First-principles data

When CsUF$_6$ in R$\bar{3}$ is calculated with r²SCAN+rVV10, the crystal density is 5.54 g/cm3, the formation energy with respect to competing phases is -54 meV/atom and the crystal binding energy relative to isolated atoms is 5.25 eV per atom. We ran r²SCAN+rVV10 on BN in P-6m2 and found that its crystal density is 2.34 g/cm3 and its crystal binding energy relative to isolated atoms is 6.96 eV per atom. Experimentally, BN (phase not stated) has a cohesive energy of 6.68 eV per atom (tetrahedrally bonded form). Experimentally, BN (zincblende, F-43m) has a density of 3.45 g/cm³ (298 K). When La$_3$Ni$_4$P$_4$ in Immm is calculated with r2SCAN, the crystal density is 6.77 g/cm3, the formation energy with respect to competing phases is 35 meV/atom, the crystal binding energy relative to isolated atoms is 5.16 eV per atom and the density of states at the Fermi energy is 0.44 per eV per atom. We ran r2SCAN on GaGeO$_3$ in P$\bar{3}$1m and found that its crystal density is 5.08 g/cm3, its formation energy with respect to competing phases is 44 meV/atom and its crystal binding energy relative to isolated atoms is 4.87 eV per atom. When EuC$_2$ in I4/mmm is calculated with r2SCAN, the crystal density is 5.82 g/cm3, the formation energy with respect to competing phases is 37 meV/atom, the crystal binding energy relative to isolated atoms is 5.99 eV per atom and the density of states at the Fermi energy is 0.82 per eV per atom. When Heusler Co$_2$MnSi in Fm$\bar{3}$m is calculated with r2SCAN, the crystal density is 7.66 g/cm3, the formation energy with respect to competing phases is -122 meV/atom, the crystal binding energy relative to isolated atoms is 4.83 eV per atom and the density of states at the Fermi energy is 0.28 per eV per atom. When orthorhombic LaFeO$_3$ is calculated with r²SCAN+U, the crystal density is 6.60 g/cm3 and the formation energy with respect to competing phases is -80 meV/atom. Measurements on it find a density of 6.631 g/cm³ (perovskite, from unit-cell volume). We ran r²SCAN+U on Y$_8$ZnNi$_3$F$_{32}$ in C2/m and found that its crystal density is 4.52 g/cm3 and its formation energy with respect to competing phases is 49 meV/atom. When HfTi$_3$CN$_3$ in R3m is calculated with r2SCAN, the crystal density is 7.64 g/cm3, the formation energy with respect to competing phases is 56 meV/atom, the crystal binding energy relative to isolated atoms is 6.99 eV per atom and the density of states at the Fermi energy is 0.35 per eV per atom. When VZnAl$_2$ in P4/mmm (no spin) is calculated with r2SCAN, the crystal density is 5.03 g/cm3, the crystal binding energy relative to isolated atoms is 3.54 eV per atom and the density of states at the Fermi energy is 0.529 per eV per atom. When Lu$_{31}$GaO$_{32}$(O$_2$)$_{16}$ in Cm is calculated with r2SCAN, the crystal density is 9.38 g/cm3, the formation energy with respect to competing phases is 41 meV/atom and the crystal binding energy relative to isolated atoms is 6.46 eV per atom. When MgPdAl in Imma is calculated with r2SCAN, the crystal density is 5.28 g/cm3, the formation energy with respect to competing phases is 19 meV/atom, the crystal binding energy relative to isolated atoms is 3.78 eV per atom and the density of states at the Fermi energy is 0.28 per eV per atom. We ran r2SCAN on Ag2HgSe2 in C2/m and found that its crystal density is 7.34 g/cm3, its formation energy with respect to competing phases is 4 meV/atom and its crystal binding energy relative to isolated atoms is 2.43 eV per atom. When Ba$_2$CdSe$_3$ in Pnma is calculated with r²SCAN+rVV10, the crystal density is 5.56 g/cm3, the formation energy with respect to competing phases is -30 meV/atom and the crystal binding energy relative to isolated atoms is 4.18 eV per atom. We ran r2SCAN on Y$_{31}$HfAg$_{32}$ in Im$\bar{3}$m and found that its crystal density is 7.00 g/cm3, its formation energy with respect to competing phases is 11 meV/atom, its crystal binding energy relative to isolated atoms is 3.84 eV per atom and its density of states at the Fermi energy is 0.59 per eV per atom. When BaMg$_4$Pd$_2$ in P4$_2$/mnm is calculated with r2SCAN, the crystal density is 4.65 g/cm3, the formation energy with respect to competing phases is 10 meV/atom, the crystal binding energy relative to isolated atoms is 2.90 eV per atom and the density of states at the Fermi energy is 0.40 per eV per atom. When CsCrF$_4$ in P$\bar{6}$2m is calculated with r²SCAN+U, the crystal density is 4.19 g/cm3 and the formation energy with respect to competing phases is -23 meV/atom. When MgV4Ru5 in P4/mmm is calculated with r2SCAN, the crystal density is 8.89 g/cm3, the formation energy with respect to competing phases is 7 meV/atom, the crystal binding energy relative to isolated atoms is 5.53 eV per atom and the density of states at the Fermi energy is 0.74 per eV per atom. When rocksalt VH in Fm$\bar{3}$m is calculated with r2SCAN, the crystal density is 5.72 g/cm3, the formation energy with respect to competing phases is 84 meV/atom, the crystal binding energy relative to isolated atoms is 3.70 eV per atom and the density of states at the Fermi energy is 0.78 per eV per atom. In the lab, VH (phase not stated) shows a density of 5.4 g/cm³. We ran r2SCAN on Ca$_2$Pd$_3$AuSi$_4$ in P$\bar{4}$m2 and found that its crystal density is 6.65 g/cm3, its formation energy with respect to competing phases is 1 meV/atom, its crystal binding energy relative to isolated atoms is 4.59 eV per atom and its density of states at the Fermi energy is 0.45 per eV per atom. When Ti2V2SiC3 in P63/mmc is calculated with r2SCAN, the crystal density is 5.08 g/cm3, the formation energy with respect to competing phases is 17 meV/atom, the crystal binding energy relative to isolated atoms is 6.56 eV per atom and the density of states at the Fermi energy is 0.33 per eV per atom. When Sc$_4$InN$_3$ in P6$_3$/mmc is calculated with r2SCAN, the crystal density is 4.93 g/cm3, the formation energy with respect to competing phases is -1 meV/atom, the crystal binding energy relative to isolated atoms is 5.89 eV per atom and the density of states at the Fermi energy is 0.24 per eV per atom. We ran r²SCAN+rVV10 on Cs3Ta(O2)4 in I-42m and found that its crystal density is 5.31 g/cm3, its formation energy with respect to competing phases is 93 meV/atom and its crystal binding energy relative to isolated atoms is 4.42 eV per atom. When Li4MgHg in P21/m is calculated with r2SCAN, the crystal density is 3.85 g/cm3, the formation energy with respect to competing phases is 13 meV/atom, the crystal binding energy relative to isolated atoms is 1.61 eV per atom and the density of states at the Fermi energy is 0.43 per eV per atom.